Mo$_{2}$Nb$_{2}$TiN$_{5}$ [P3m1, trigonal], vanadium-for-Mo substitution (site 1 of 2), 25% V by WC → density of states within about 0.4 eV of the Fermi level 0.342 states/eV per atom
Cu$_{2}$NF [P$\bar{4}$m2, tetragonal], C-for-N substitution, 1 in 8 by DFT-PBE → density of states within about 0.4 eV of the Fermi level 0.330 states/eV per atom
Ti$_{4}$Si$_{3}$Ge [Fmmm, orthorhombic] by rev-vdW-DF2 → density of states within about 0.4 eV of the Fermi level 0.629 states/eV per atom
C15 Al$_{2}$Ca by PBEsol+D3(BJ) → density of states within about 0.4 eV of the Fermi level 0.520 states/eV per atom